At the anisotropic Eliashberg theory in PBEsol level, LaAl₄ (I4/mmm, #139) shows a superconducting temperature by anisotropic Eliashberg theory of 0.7 K. At the anisotropic Eliashberg theory in PBEsol level, Ti₄NbC₄N (R3̄m, #166) shows a superconducting temperature by anisotropic Eliashberg theory of 1.3 K. At the anisotropic Eliashberg theory in PBEsol level, V6OsPd (Pm-3) shows a superconducting temperature by anisotropic Eliashberg theory of 0.0 K. According to anisotropic Eliashberg theory in PBEsol, ordered Hf₀.₇₅Zr₀.₂₅N (Pm3̄m, #221) has a superconducting temperature by anisotropic Eliashberg theory of 7.3 K. According to anisotropic Eliashberg theory in PBEsol, AuTlPb (F-43m) has a superconducting temperature by anisotropic Eliashberg theory of 1.5 K. At the anisotropic Eliashberg theory in PBEsol level, CaPt (P6₃/mmc, #194) shows a superconducting temperature by anisotropic Eliashberg theory of 0.0 K. According to anisotropic Eliashberg theory in PBEsol, half-Heusler MgCuSb has a superconducting temperature by anisotropic Eliashberg theory of 0.0 K. According to anisotropic Eliashberg theory in PBEsol, CoCuBe2 (P4/mmm) has a superconducting temperature by anisotropic Eliashberg theory of 0.0 K. Measurements on Mg3In (Pm-3m) find a superconducting temperature of 2.2 K (AuCu3 type). At the anisotropic Eliashberg theory in PBEsol level, L12 Mg3In (Pm-3m) shows a superconducting temperature by anisotropic Eliashberg theory of 0.1 K. At the anisotropic Eliashberg theory in PBEsol level, BaAu₂ (P6/mmm, #191) shows a superconducting temperature by anisotropic Eliashberg theory of 0.0 K. According to anisotropic Eliashberg theory in PBEsol, Y₃GaN (Pm3̄m, #221) has a superconducting temperature by anisotropic Eliashberg theory of 0.0 K. At the anisotropic Eliashberg theory in PBEsol level, LaRhGeSi (Cmcm, #63) shows a superconducting temperature by anisotropic Eliashberg theory of 2.7 K. At the anisotropic Eliashberg theory in PBEsol level, AuSb (Fm3̄m, #225) shows a superconducting temperature by anisotropic Eliashberg theory of 3.0 K. At the anisotropic Eliashberg theory in PBEsol level, NaZr2AsTe2 (R-3m) shows a superconducting temperature by anisotropic Eliashberg theory of 0.6 K. At the anisotropic Eliashberg theory in PBEsol level, Li₂PdSb (F4̄3m, #216) shows a superconducting temperature by anisotropic Eliashberg theory of 0.3 K. At the anisotropic Eliashberg theory in PBEsol level, Li₃Sc₃AlGe₂ (P6̄2m, #189) shows a superconducting temperature by anisotropic Eliashberg theory of 0.0 K. At the anisotropic Eliashberg theory in PBEsol level, LaOs₂Ge₂ (I4/mmm, #139) shows a superconducting temperature by anisotropic Eliashberg theory of 0.1 K. At the anisotropic Eliashberg theory in PBEsol level, CaIn5Sn2 (P4/mmm) shows a superconducting temperature by anisotropic Eliashberg theory of 4.9 K. According to anisotropic Eliashberg theory in PBEsol, ordered Sr₀.₇₅Ca₀.₂₅ (Pm3̄m, #221) has a superconducting temperature by anisotropic Eliashberg theory of 0.0 K. At the anisotropic Eliashberg theory in PBEsol level, CaRh₆P₄ (P6̄m2, #187) shows a superconducting temperature by anisotropic Eliashberg theory of 2.3 K. According to anisotropic Eliashberg theory in PBEsol, La6YTh (Fm-3m) has a superconducting temperature by anisotropic Eliashberg theory of 10.8 K. According to anisotropic Eliashberg theory in PBEsol, ZrTiAs (I4/mmm) has a superconducting temperature by anisotropic Eliashberg theory of 0.0 K. According to anisotropic Eliashberg theory in PBEsol, MgPd₃H (Pm3̄m, #221) has a superconducting temperature by anisotropic Eliashberg theory of 5.7 K. Experiment gives YPt2B2C (I4/mmm) a superconducting temperature of 10 K (LuNi2B2C type). At the anisotropic Eliashberg theory in PBEsol level, yttrium platinum borocarbide (I4/mmm, #139) shows a superconducting temperature by anisotropic Eliashberg theory of 16.9 K. According to anisotropic Eliashberg theory in PBEsol, KHg₂In₂ (I4/mmm, #139) has a superconducting temperature by anisotropic Eliashberg theory of 1.9 K. At the anisotropic Eliashberg theory in PBEsol level, BaZnIn₃ (I4mm, #107) shows a superconducting temperature by anisotropic Eliashberg theory of 0.2 K. According to anisotropic Eliashberg theory in PBEsol, CaZnSi2 (Cmcm) has a superconducting temperature by anisotropic Eliashberg theory of 2.3 K. At the anisotropic Eliashberg theory in PBEsol level, L10 AgAu (P4/mmm, #123) shows a superconducting temperature by anisotropic Eliashberg theory of 0.0 K. At the anisotropic Eliashberg theory in PBEsol level, LaMgAg (P-62m) shows a superconducting temperature by anisotropic Eliashberg theory of 1.6 K. According to anisotropic Eliashberg theory in PBEsol, BaRhIrAs2 (I-4m2) has a superconducting temperature by anisotropic Eliashberg theory of 1.3 K. According to anisotropic Eliashberg theory in PBEsol, Sr₂CuGa (R3m, #160) has a superconducting temperature by anisotropic Eliashberg theory of 0.2 K. According to anisotropic Eliashberg theory in PBEsol, BaPd₃Tl₂ (P6mm, #183) has a superconducting temperature by anisotropic Eliashberg theory of 0.0 K.